Calculated properties

Si(OH)(OtBu)3 adsorbed on hydroxylated α-Al2O3(0001), with 15.3 bridging OH per nm², molecularly adsorbed at 0.73 per nm² / r2SCAN+rVV10 / d_min(H···O) of O-H···O hydrogen bonds, adsorbate H to acceptor: 1.49 Å / largest Δr(O–H) upon adsorption: 0.062 Å / largest Δr(Si–O) upon adsorption: -0.022 Å / largest Δr(C–O) upon adsorption: 0.014 Å